First-principles data

Q: What does r²SCAN+rVV10 give for the band of the antisymmetric deformation of CH3 bonded to N (the higher in wavenumber of 2 such; one mode per cell) at the reacting site after the step NMe2* → MeN=CH2* + H* (earlier: NMe2 is adsorbed alone) on pristine Ru(0001) (simulation cell of 1.0 nm²) (remark: such values missed their lab check in r2SCAN+rVV10; the product may have lower forms)?
A: The harmonic normal-mode frequency is 1463 cm^-1 and the ν̃_harm with H replaced by ²H is 1059 cm^-1.

Q: What does r²SCAN+rVV10//rev-vdW-DF2 give for the elementary step Ir(CH2CHCH2)3* → Ir(CH2CHCH2)2(CH2CCH2)* + H* on NH-covered Ir(211) with 7.7 preadsorbed NH per nm² (A = 1.82 nm²) (remark: the same calculation in rev-vdW-DF2 missed its lab check on clean surfaces' barriers)?
A: The activation energy (Ea) relative to the adsorbed reactant state is 0.80 eV, the saddle-point energy with respect to the gaseous reactant is -1.80 eV and the ΔEa,app (covered − clean), with gas-phase reference states is 3.33 eV.

Task: estimate the HSE06 on r²SCAN geometries result for an O atom (bonded to 2 Ga and 1 Zn; 2.49 Å from the defect) at interstitial H (charge -1; as H on metal; nearest metals Zn at 1.6 Å, Ga at 2.1 Å, Ga at 2.4 Å, Zn at 3.0 Å and Zn at 3.1 Å) in amorphous Ga-Zn oxide (Ga:Zn = 1:1) (remark: such values missed their lab check; a learned potential made the glass; usually not the lowest form at this charge).
Answer: ¹⁷O C_Q 4.98 MHz

Task: estimate the HSE06 ΔSCF on r²SCAN geometries result for an O atom (neighbours Zn at 1.89 Å (which has 4 O), Zn at 1.91 Å (5 O), In at 2.10 Å (6 O); 3.59 Å from the defect) at an O vacancy with one H 3.3 Å away (charge -1; as H on metal; the missing O was bonded to 3 In and 1 Zn; the metals nearest to the vacant site are In at 1.7 Å, In at 2.1 Å, In at 2.5 Å, In at 2.7 Å and Zn at 3.7 Å) in a-InGaZnO (In:Ga:Zn = 3:1:2) (remark: not checked against measurements; a learned potential made the glass; it may ionize in a larger cell; metals trap two of the electrons, and in HSE06 such forms are almost never as stable as charge +1; without the cell's charged background, about 0.2 eV higher per unit of positive charge).
Answer: EB(O 1s) − ⟨EB(O 1s, defect-free film)⟩ -0.89 eV

Q: What does harmonic transition-state theory on optB88-vdW//rev-vdW-DF2 give for the transfer of SiH3 from adsorbed cyclo[CH(SiH3)CHCHCHCH] to the Si-terminated HfSi(210) surface (axes b < c < a) to leave adsorbed cyclopentadienyl (remark: the same calculation in rev-vdW-DF2 missed its lab check on barriers)?
A: The log10 of the forward rate constant in s⁻¹ at 200 °C is 9.1, the log10 of the forward rate constant in s⁻¹ at 300 °C is 9.9, the log10 of the forward rate constant in s⁻¹ at 400 °C is 10.4, the 300 °C reverse rate constant per site at unit coverages, log10(k/s⁻¹) is 4.3 and the log10 of the reactive sticking coefficient at 300 °C is 0.0.

Task: estimate the optB86b-vdW on r²SCAN geometries result for Ag migration by the vacancy mechanism in NbB2 (space group P6/mmm) (on Nb's site, paired with a vacancy of Nb) (remark: not checked against measurements).
Answer: vacancy–solute binding energy, positive for attraction 0.04 eV

Q: What does r²SCAN+rVV10 give for the ZrB2(0001)/w-Ga0.67Sc0.33N(0001)/ZrB2(0001) junction in short circuit with B termination of both electrodes (8 cation planes thick, ordered alloy with zigzag chains of the rarer cation, AlB2-type ZrB2 strained to fit the film, abrupt single-domain model, planes numbered from the interface P points away from) (remark: not checked against measurements)?
A: The Bader charge averaged over the cations in cation plane 1 is 1.70 e, the Bader charge averaged over the cations in cation plane 2 is 1.70 e, the Bader charge averaged over the cations in cation plane 3 is 1.69 e, the Bader charge averaged over the cations in cation plane 4 is 1.69 e, the Bader charge averaged over the cations in cation plane 5 is 1.70 e and the Bader charge averaged over the cations in cation plane 6 is 1.69 e.

Task: estimate the r²SCAN+rVV10 result for the ZrSSe/SnSe2 heterobilayer, ZrSSe top layer (Se-Zr-S from below) offset by 7/12 of the cell's long diagonal from AbC CbA stacking (strain-matched to a common lattice, stacking letters run upward with anion sites capitalized, AbC AcB falls at 1/3) (remark: not checked against measurements).
Answer: ΔE vs. AbC AcB stacking 0.17 meV per unit cell, interlayer spacing d (between the facing atomic planes) 3.196 angstrom and change in electrostatic potential from the bottom vacuum to the top vacuum 11.1 mV